{"compound": "amorphous indium gallium zinc oxide with an atomic ratio of In:Ga:Zn = 2:1:3", "system": "Zn atom (neighbours O at 1.99, 2.01 and 2.06 Å; H at 1.56 Å; nearest metal Zn at 3.03 Å; 1.56 Å from the defect) at an O vacancy holding two H (charge 0; as two H on metals; the missing O was bonded to 3 In and 1 Zn; nearest metals In at 2.0 Å, In at 2.1 Å, Zn at 2.5 Å, In at 2.6 Å and Zn at 3.2 Å)", "method": "DFT-r2SCAN", "remark": "not checked against measurements; a learned potential made the glass; with the core hole its sign may differ", "initial-state Zn 1s binding-energy shift (relative to its element's mean in the defect-free film) [eV]": 0.23, "initial-state Zn 1s binding-energy shift (relative to the same atom without the defect) [eV]": -0.76}